gaseous W(O)H⁺, triplet, cation of: hydridooxotungsten
functional: PBE0-D3(BJ)//ωB97X-D3(BJ)
remark: the singlet is spin-contaminated, so the true gap is probably about twice this
electronic energy of the singlet relative to the triplet: 0.40 eV

zirconium [P6_3/mmc], glide on (11-22) with slip vector 1/3[-1-123]
functional: LDA on r2SCAN geometries
remark: not checked against measurements
unstable stacking fault energy (relaxed only along the normal): 1009 mJ/m²

free-standing HfO2 slab (parent phase: polar orthorhombic Pca21, orientation: (100), cation layers: 4), polar axis c, with 2 H2O taken up on each face per 25 Å² cell
functional: r2SCAN+rVV10
remark: not checked against measurements
spacing between cation layers 1 and 2 (counted from the surface, mean of both faces): 2.617 Å
spacing between cation layers 2 and 3 (counted from the surface, mean of both faces): 2.609 Å

a-GaZnO (Ga:Zn = 1:1), O atom (bonded to 2 Ga and 1 Zn at 1.83 to 1.98 Å) (the higher in coupling of 2 such), defect-free, quenched sample 1
functional: r2SCAN with semicore states
remark: such values missed their lab check; a learned potential made the glass
quadrupole coupling C_Q of ¹⁷O: 5.77 MHz

reaction of the silicon oxynitride model cluster Si(NH2)2(OH)-OSiH3 with HF and H3O⁺ in water to break the Si–O bond, 3 further explicit waters, etchant at 1 mol/L, its parts already together, associative path
functional: r2SCAN-D4/SMD//B3LYP-D4
remark: this method missed its lab check
Gibbs energy of the reactant complex relative to the separated reactants (25 °C): -25.8 kJ/mol
Gibbs energy of the first transition state relative to the separated reactants (Si-F forms and 2 H transfers, 25 °C): -13.8 kJ/mol
Gibbs energy of the first intermediate relative to the separated reactants (adduct, 25 °C): -71.4 kJ/mol
Gibbs energy of the second transition state relative to the separated reactants (2 H transfers, 25 °C): -68.6 kJ/mol
Gibbs energy of the second intermediate relative to the separated reactants (adduct, 25 °C): -107.1 kJ/mol
Gibbs energy of the third transition state relative to the separated reactants (Si-O forms, 25 °C): -81.4 kJ/mol

gas-phase dissociative ionization e⁻ + Mo(NtBu)(OH)2 → Mo(NtBu)(OH) + OH⁺ + 2 e⁻
functional: B2GP-PLYP-D3(BJ)//ωB97X-D3(BJ)
remark: not checked against measurements; a ground state's spin is unsure
thermochemical threshold energy at 0 K: 17.31 eV

the gas-phase dissociative electron attachment e⁻ + HfCpBr → HfBr + Cp⁻
functional: PBE0-D3(BJ)//ωB97X-D3(BJ)
remark: not checked against measurements; a ground state's spin is unsure
thermochemical threshold energy at 0 K: 3.02 eV

amorphous TiO2 surface bearing 4.1 OH groups per nm², reaction O-H* + MoO2Br2 → O-MoOBr2(OH)*, 1.46 nm² cell, gas at 10 Pa
functional: transition-state theory on r2SCAN+rVV10
remark: this method missed its lab check on sticking probabilities; a higher saddle may lie on the way; an unconfirmed saddle; from a constrained structure, not a true saddle; one patch of a glass that a learned potential made; the product can fall back, so it assumes a further step that takes 1 s; with estimated vibrations
log10 of the net rate per site in s⁻¹, ignoring competing reactions (150 °C): -0.6
log10 of the net rate per site in s⁻¹, ignoring competing reactions (250 °C): -2.4
log10 of the net rate per site in s⁻¹, ignoring competing reactions (350 °C): -4.3
log10 of the net rate per site in s⁻¹, ignoring competing reactions (450 °C): -5.7

GaAs (space group F-43m) doped with Mg to 1.4×10²¹ cm⁻³ (6.25% substitution of Ga), periodic array of neutral dopants, at the undoped r2SCAN lattice, no spin-orbit coupling
functional: DFT-r2SCAN
remark: the same calculation in HSE06 missed its lab check
rise of the absorption edge: 0.699 eV
optical effective mass of the holes: 0.473 m_e
unscreened plasma energy: 2.00 eV

gas-phase reaction SbH2Ph → SbH + C6H6
functional: transition-state theory on r2SCAN-D4//PBE0-D3(BJ)
remark: not checked against measurements; the products need a change of spin
log10 of the high-pressure rate constant in s⁻¹ (200 °C): -1.9
log10 of the high-pressure rate constant in s⁻¹ (300 °C): 0.7
log10 of the high-pressure rate constant in s⁻¹ (400 °C): 2.5

the gas-phase ligand exchange WCl5 + SiH(CH3)3 → WHCl4 + SiCl(CH3)3
functional: ωB97X-D3(BJ)
reaction entropy at 298 K and 1 bar: 20.1 J/(mol K)
zero-point contribution to the reaction enthalpy: 1.0 kJ/mol

non-crystalline Al2O3 carrying 7.2 fluorine atoms per nm² of surface, surface Al atom (bonded to 3 O, and to F of the adsorbate; 2.8 Å below the adsorbate-free surface's top heavy atom) beside reacted XeF2 (split into Xe (with no bond to the surface) and 2 × F (on Al)), coverage 0.90 per nm²
functional: HSE06 ΔSCF on r2SCAN+rVV10 geometries
remark: its lab check passed, but had no case like this; one small patch, and a learned potential made the glass; the surface is metastable, as it has a lower form; other products may be lower
core-level Al 2p3/2 binding-energy shift (relative to the substrate's own line): 1.03 eV

Pca2₁ HfO2 with 3.12% Ca on cation sites, compensated by vacancies on 1.56% of O sites, (001) film at 0% biaxial strain, one quasi-random Hf31CaO63 cell, single domain, axis 1 the long one and 3 along the polarization as counted from fluorite
functional: DFT (LDA)
remark: not checked against measurements
elastic constant C11: 412 GPa
elastic constant C22: 401 GPa
elastic constant C33: 395 GPa
elastic constant C23: 137 GPa
elastic constant C13: 135 GPa
elastic constant C12: 168 GPa

gas-phase reaction Al(N(CH3)2)2(EtCp) → AlH(N(CH3)2)(EtCp) + CH3NCH2
functional: transition-state theory on CCSD(T)//PBE0-D3(BJ) with Lindemann falloff
remark: the same calculation in ωB97M-V missed its lab check on main-group rates
log10 of the rate constant in s⁻¹ (300 °C, in 100 Pa of N2): -3.2

P42/nmc-phase HfO2 whose cation sites are 6.25% Gd and whose O sites are 1.56% vacant, the vacancies compensating the dopant, clamped to the polar phase's (111) plane at +3% biaxial strain, in its own lowest orientation, one quasi-random Hf30Gd2O63 cell
functional: HSE06 on r2SCAN+rVV10 geometries
remark: not checked against measurements; the tetragonal cell is distorted, and is tetragonal only on average; 4f levels left out
calculated band gap (counting any defect levels): 5.9 eV

cubic Y2O3 [Ia-3], F on O's site next to interstitial H, charge 0, atom: F with 4 Y at 2.34 to 2.55 Å and 4 O at 2.87 to 2.93 Å, part of the defect
functional: DFT-r2SCAN
Bader charge of F (ground state): -0.87 e

N-for-O substitution in amorphous In-Zn oxide with 2 In to every 1 Zn, at an O site originally bonded to In at 2.13 Å, In at 2.17 Å, In at 2.18 Å, In at 2.24 Å, Fermi level at the conduction band minimum, against ½N2 and ½O2
functional: HISS
remark: a learned potential made the glass; not checked against measurements, and a related check on crystals missed; one site in one model
formation energy (charge +1): 5.28 eV
formation energy (charge -1): 4.17 eV

polar orthorhombic (Pca21) ZrO2 with Ce on 6.25% of the cation sites, (111) film at -1% biaxial strain, one quasi-random Zr30Ce2O64 cell
functional: r2SCAN+rVV10
mean Born effective charge of Ce: 5.56 e
mean Born effective charge of Zr: 5.41 e
mean Born effective charge of O: -2.71 e

La-doped wurtzite Al0.67Sc0.33N with La on 8.33% of cation sites, (0001) film at -2% biaxial strain, one quasi-random Al28Sc16La4N48 cell, single domain
functional: DFT-PBEsol
remark: not checked against measurements
piezoelectric constant e33: 2.07 C/m²
piezoelectric constant e31: -0.67 C/m²
piezoelectric constant e15: -0.61 C/m²
piezoelectric constant e31,f of a clamped film: -1.77 C/m²

carbon-depositing step CNH2* → NH2* + C* on the (111) face of molybdenum
functional: rev-vdW-DF2
remark: not checked against measurements
reaction energy (each species adsorbed separately): -0.58 eV

zincblende indium arsenide, Mo at an interstitial site
functional: DD-RSH-CAM
distance from the Mo atom to its nearest neighbour, As (charge +3): 2.54 Å
distance from the Mo atom to its nearest neighbour, As (charge +2): 2.59 Å

nitrided SiO2 on Si(110), O atom (bonded to 2 Si at 1.61 to 1.64 Å with an angle of 161°; 3.1 Å from the defect's centre; 0.7 Å into the amorphous SiO2 from the interface) at a Si dangling bond (backed by three Si, a centre of the Pb family) (charge 0; spin moment 1 μB; 0.8 Å into the Si from the interface) in a stack
functional: HSE06 ΔSCF
remark: atoms' shifts narrowly missed their lab check; one small model of the interface; the mean of any spin-split line
core-level O 1s binding-energy shift (relative to the mean line inside the amorphous SiO2 without the defect): -0.87 eV

a-SiN:H with 20 at.% H (Si44N62H26 model), reaction Si-N + H2S → Si-SH + H-N of one molecule with one Si-N bond, at one 1.79 Å bond picked for a low transition state, for a low product and as typical, with the attacked Si bonded to 1 H and 3 N, and the leaving N to 1 H and 2 Si at angles of 109° and 136° to the bond, at the transition state
functional: r2SCAN+rVV10
remark: the glass is a bond-switching model
Bader charge of the attacked Si: 2.97 e
Bader charge of the leaving N: -1.82 e
Bader charge of the molecule's S: -0.41 e
Bader charge of the transferred H: 0.32 e

Ru(10-11) with adsorbed CH3CO
functional: rev-vdW-DF2
remark: this method missed its lab check
formation energy (against CH4(g), H2O(g) and H2(g)): 0.89 eV